Calculated properties

* rhombohedral BaHf₄Te₈ (space group R-3m): r2SCAN+rVV10 N(EF) including spin-orbit coupling 0.34 per eV per atom
* monoclinic Ba₂ZrTaS₆ (space group P2₁/c): r²SCAN N(EF) including spin-orbit coupling 0.22 per eV per atom